{"formula": "N vacancy near the pseudomorphic Al0.5Ga0.5N/GaN(0001) interface", "case": "in Al0.5Ga0.5N, 3.5 Å from interface 1 (GaN (0001), Ga face, against Al0.5Ga0.5N), 2 Al + 2 Ga neighbours", "xc": "HSE06", "remark": "one site in one model; one charge is only metastable; this method missed its lab check", "(0/-1) charge transition level above the VBM of Al0.5Ga0.5N [eV]": 3.87, "conduction band minimum of Al0.5Ga0.5N minus the (0/-1) charge transition level [eV]": 0.28}